First-principles data

| Compound | Case | Method | Remark | Dissociation energy at 0 K [eV] |
|---|---|---|---|---|
| gas-phase dissociation BCl3(SMe2)⁺ (in loosely held pieces) → BCl3 + Me2S⁺ | - | ωB97M-V//ωB97X-D3(BJ) | not checked against measurements | 0.31 |
| dissociation of gaseous SnCl3(NSi2H6)⁻ into SnCl3 and NSi2H6⁻ | - | ωB97M-V//ωB97X-D3(BJ) | not checked against measurements | 2.64 |
| gas-phase dissociation BMe3(NCMe)⁺ → BMe2(NCMe)⁺ + CH3 | NCMe: acetonitrile | ωB97M-V//ωB97X-D3(BJ) | not checked against measurements | 0.21 |
| gas-phase dissociation Rh(hfac)(CO)2⁺ → Rh(CO)2⁺ + hfac | hfac: hexafluoroacetylacetonato | ωB97M-V//ωB97X-D3(BJ) | not checked against measurements; a ground state's spin is unsure | 3.34 |
| gas-phase dissociation Rh(C5Me5)(CO)2⁺ → Rh(C5Me5)(CO) + CO⁺ | - | ωB97M-V//ωB97X-D3(BJ) | not checked against measurements; a ground state's spin is unsure | 9.82 |
| the gas-phase dissociation Zr(OiPr)4⁻ → Zr(OiPr)3⁻ + OiPr | - | ωB97M-V//ωB97X-D3(BJ) | not checked against measurements; the ion is at best metastable | 4.24 |
| unimolecular decomposition of BiH⁻ to Bi and H⁻ in vacuum | - | ωB97M-V//ωB97X-D3(BJ) | not checked against measurements | 2.75 |
| gas-phase dissociation NiCl2(NCMe)⁺ → NiCl2 + MeCN⁺ | NCMe: acetonitrile | ωB97M-V//ωB97X-D3(BJ) | not checked against measurements; spin-contaminated | 3.31 |
| the gas-phase dissociation MoO2Cl⁻ → MoOCl + O⁻ | - | ωB97M-V//ωB97X-D3(BJ) | not checked against measurements; unsure, as CCSD(T) disagrees; a ground state's spin is unsure | 7.15 |
| the gas-phase dissociation WO(OH)⁺ → W(OH) + O⁺ | - | ωB97M-V//ωB97X-D3(BJ) | not checked against measurements; a ground state's spin is unsure | 13.13 |
| the gas-phase dissociation AlBr3(OMe2)⁻ (in loosely held pieces) → AlBr2(OMe2)⁻ + Br | - | ωB97M-V//ωB97X-D3(BJ) | not checked against measurements | 3.03 |
| gas-phase dissociation ReMe4⁺ → ReMe3 + CH3⁺ | - | ωB97M-V//ωB97X-D3(BJ) | not checked against measurements | 6.23 |
| gas-phase fragmentation of CoF(CO)3⁺ to F⁺ and neutral Co(CO)3 | - | ωB97M-V//ωB97X-D3(BJ) | not checked against measurements; a ground state's spin is unsure | 13.78 |
| the gas-phase dissociation GeCl3(OMe)⁺ → GeCl3⁺ + OCH3 | - | ωB97M-V//ωB97X-D3(BJ) | not checked against measurements | 1.81 |
| gas-phase dissociation HfCl4(thf)⁺ → HfCl4 + THF⁺ | thf: tetrahydrofuran | ωB97M-V//ωB97X-D3(BJ) | not checked against measurements | 0.57 |
| gas-phase dissociation SnMe2(tBu)⁺ → SnMe(tBu)⁺ + CH3 | - | ωB97M-V//ωB97X-D3(BJ) | not checked against measurements | 2.73 |
| unimolecular decomposition SnCl(NH2)2⁻ → Cl + Sn(NH2)2⁻ in vacuum | - | ωB97M-V//ωB97X-D3(BJ) | not checked against measurements | 4.78 |
| unimolecular decomposition SnH(NH2)2⁻ → H + Sn(NH2)2⁻ in vacuum | - | ωB97M-V//ωB97X-D3(BJ) | not checked against measurements | 2.84 |
| SnF2Br⁺ → SnFBr⁺ + F (gas phase) | - | ωB97M-V//ωB97X-D3(BJ) | not checked against measurements | 3.63 |
| the gas-phase dissociation AlH2Me⁻ → AlH2⁻ + CH3 | - | ωB97M-V//ωB97X-D3(BJ) | not checked against measurements | 2.53 |
| gas-phase dissociation GeCl2(py)⁺ → GeCl2 + pyridine⁺ | py: pyridine | ωB97M-V//ωB97X-D3(BJ) | not checked against measurements | 2.01 |
| the gas-phase dissociation WO2Br⁻ → WO2 + Br⁻ | - | ωB97M-V//ωB97X-D3(BJ) | not checked against measurements; spin-contaminated | 3.52 |
| removal of a neutral CO fragment from FeI(CO)⁺ in vacuum to leave FeI⁺ | - | ωB97M-V//ωB97X-D3(BJ) | not checked against measurements | 1.20 |
| SiFClBr⁺ → SiFBr⁺ + Cl (gas phase) | - | ωB97M-V//ωB97X-D3(BJ) | not checked against measurements | 4.58 |
| the gas-phase dissociation Ir(OAc)2⁺ → Ir(OAc) + OAc⁺ (rearranged) | - | ωB97M-V//ωB97X-D3(BJ) | not checked against measurements; a ground state's spin is unsure | 4.75 |
| gas-phase dissociation SeHMe⁺ → SeH⁺ + CH3 | - | ωB97M-V//ωB97X-D3(BJ) | not checked against measurements | 3.51 |
| gas-phase fragmentation of OsOCl4⁺ to O⁺ and neutral OsCl4 | - | ωB97M-V//ωB97X-D3(BJ) | not checked against measurements; far from the other functionals; a ground state's spin is unsure | 7.77 |
| gas-phase dissociation ZrCl3(OEt)⁺ → ZrCl2(OEt)⁺ + Cl | - | ωB97M-V//ωB97X-D3(BJ) | not checked against measurements | 1.78 |
| gas-phase fragmentation of Mo(O)H⁺ to O⁺ and neutral MoH | - | ωB97M-V//ωB97X-D3(BJ) | not checked against measurements | 11.73 |
| gas-phase fragmentation of OsOF2⁺ to F⁺ and neutral OsOF | - | ωB97M-V//ωB97X-D3(BJ) | not checked against measurements | 12.20 |
| gas-phase dissociation ZnCl(StBu)⁻ → Zn(StBu)⁻ + Cl | - | ωB97M-V//ωB97X-D3(BJ) | not checked against measurements | 3.67 |
| Ti(O)H⁺ → TiO⁺ + H (gas phase) | - | ωB97M-V//ωB97X-D3(BJ) | not checked against measurements | 1.68 |